KTmSe2 [R-3m] by r2SCAN+rVV10 shifted to the HSE06 gap => refractive index at long wavelengths 2.26, electronic permittivity 5.12, refractive index at 589 nm 2.39, birefringence at long wavelengths 0.114, birefringence at 589 nm 0.154, Abbe number 13
Ca3Mg2FeC6O18 [P-1, No. 2] by r2SCAN+U shifted to the HSE06 gap => refractive index at long wavelengths 1.68, electronic permittivity 2.81, refractive index at 589 nm 1.69, birefringence at long wavelengths 0.193, birefringence at 589 nm 0.204, Abbe number 56
US2Br2 [C2/m, No. 12] by r2SCAN+rVV10 shifted to the HSE06 gap => refractive index at long wavelengths 2.10, electronic permittivity 4.43, refractive index at 589 nm 2.19, birefringence at long wavelengths 0.133, birefringence at 589 nm 0.175, onset of direct absorption at 1 per μm 2.74 eV
Rb2NdBiS4 [P2/m] by r2SCAN+rVV10 shifted to the HSE06 gap => refractive index at long wavelengths 2.43, electronic permittivity 5.89, refractive index at 589 nm 2.61, birefringence at long wavelengths 0.188, birefringence at 589 nm 0.264, Abbe number 9.7
CdAu2Br4 [I-42m] by r2SCAN+rVV10 shifted to the HSE06 gap => refractive index at long wavelengths 2.19, electronic permittivity 4.79, refractive index at 589 nm 2.35, birefringence at long wavelengths 0.052, birefringence at 589 nm 0.114, onset of direct absorption at 1 per μm 1.69 eV
OsPbBr6 [C2/c, No. 15] by r2SCAN+rVV10 shifted to the HSE06 gap => refractive index at long wavelengths 2.52, electronic permittivity 6.34, refractive index at 589 nm 2.97, birefringence at long wavelengths 0.161, birefringence at 589 nm 0.817, onset of direct absorption at 1 per μm 1.57 eV
MoWZrO8 [R3, No. 146] by r2SCAN shifted to the HSE06 gap => refractive index at long wavelengths 2.05, electronic permittivity 4.21, refractive index at 589 nm 2.11, birefringence at long wavelengths 0.032, birefringence at 589 nm 0.034, Abbe number 23
Ag(AsF6)F [Imma] by r2SCAN shifted to the HSE06 gap => refractive index at long wavelengths 1.60, electronic permittivity 2.57, refractive index at 589 nm 1.72, birefringence at long wavelengths 0.437, birefringence at 589 nm 0.690, onset of direct absorption at 1 per μm 3.04 eV